amorphous Si-O-C network in which 9% of the atoms are C and none are H (model stoichiometry Si42C10O64), one Cl2 molecule, most stable site in a single supercell, center 3.28 Å from the nearest unperturbed host atom, shortest guest–host distance d(Cl–O) = 2.73 Å, static by r²SCAN+rVV10 (remark: the glass is a bond-switching model; for the intact gas, which may also react with the glass) -> Bader charge of the molecule -0.02 e, bond length in the molecule 1.989 Å, largest displacement of an atom of the glass 0.02 Å, strain energy of the glass 0.01 eV
B- and P-doped silica glass with B:P:Si = 3:2:14 (simulated as Si28B6P4O75), one H2O molecule, most stable site in a single supercell, center 1.99 Å from the nearest unperturbed host atom, shortest guest–host distance d(H–O) = 1.54 Å, static by r²SCAN+rVV10 (remark: the glass is a bond-switching model) -> Bader charge of the molecule -0.01 e, longest bond length in the molecule 1.022 Å, largest displacement of an atom of the glass 0.38 Å, strain energy of the glass 1.32 eV
Si36O75H6 model of amorphous SiO2 with a 1:6 OH-to-Si ratio, one H2 molecule, at one cell's bottleneck, in a ring of 10 Si and 10 O atoms, centred 1.65 Å from the nearest atom of the undisturbed glass, closest contact H to H 2.01 Å, at the transition state by r²SCAN+rVV10 (remark: the glass is a bond-switching model) -> Bader charge of the molecule 0.01 e, bond length in the molecule 0.740 Å, largest displacement of an atom of the glass 0.83 Å, strain energy of the glass 0.20 eV
amorphous SiBCN with 8% H (modelled as Si28B24N54C8H10), one H2 molecule, at one cell's lowest site, centred 2.31 Å from the nearest atom of the undisturbed glass, closest contact H to H 2.31 Å, at rest by r²SCAN+rVV10 (remark: the glass is a bond-switching model; for the intact gas, which may also react with the glass) -> Bader charge of the molecule 0.00 e, bond length in the molecule 0.749 Å, largest displacement of an atom of the glass 0.03 Å, strain energy of the glass 0.00 eV
densified glassy SiO2, one CO2 molecule, transition state with closest guest–host pair C···O at 2.43 Å, in one cell's bottleneck, bounded by a ring of 8 Si plus 8 O and centred 2.11 Å from the nearest atom of the glass without the guest by r²SCAN+rVV10 (remark: the glass is a bond-switching model; a lower path may be missing) -> Bader charge of the molecule -0.06 e, longest bond length in the molecule 1.168 Å, largest displacement of an atom of the glass 0.79 Å, strain energy of the glass 1.33 eV
Si4O5N2 in the amorphous state, one Cl2 molecule, transition-state structure in a ring of 6 Si, 1 N and 5 O atoms at the bottleneck of a single cell, with a closest contact of 2.65 Å (Cl–O), centered 1.95 Å from the nearest atom in the unperturbed amorphous network by r²SCAN+rVV10 (remark: a learned potential made the glass; for the intact gas, which may also react with the glass) -> Bader charge of the molecule -0.01 e, bond length in the molecule 2.003 Å, largest displacement of an atom of the glass 0.60 Å, strain energy of the glass 1.17 eV
phosphosilicate glass with one P to eight Si (modelled as Si32P4O74), one NO molecule, at one cell's bottleneck, in a ring of 9 Si, 1 P and 10 O atoms, centred 1.48 Å from the nearest atom of the undisturbed glass, closest contact N to O 2.53 Å, at the transition state by r²SCAN+rVV10 (remark: the glass is a bond-switching model; the search can miss sites where the gas takes an electron or reacts) -> Bader charge of the molecule -0.04 e, share of the free molecule's spin that stays on it 0.96, bond length in the molecule 1.163 Å, largest displacement of an atom of the glass 1.61 Å, strain energy of the glass 0.51 eV
glassy SiO_x at x = 1.5 (Si44O66 structural model), one H2O molecule, most stable site in a single supercell, center 2.79 Å from the nearest unperturbed host atom, shortest guest–host distance d(H–O) = 2.07 Å, static by r²SCAN+rVV10 (remark: the glass is a bond-switching model) -> Bader charge of the molecule -0.01 e, longest bond length in the molecule 0.972 Å, largest displacement of an atom of the glass 0.11 Å, strain energy of the glass 0.04 eV